Computed values

compound, symmetry, system, theory, result
GePt2, Pnma, lattice parameters set to Co2Ge values, DFT (PBEsol), electronic DOS in a window of about ±0.4 eV centered on the Fermi energy 0.321 states/eV per atom
Hf5TiN6, P4/mmm, -2% uniaxial strain along [100], AM05, electronic DOS in a window of about ±0.4 eV centered on the Fermi energy 0.322 states/eV per atom; elastic strain energy 5.376 meV atom⁻¹; uniaxial stress (tension positive) -8.130 GPa